Calculations on RbTmO2 (R-3m) with PBEsol yield a magnetic moment of 0.50 μB/atom.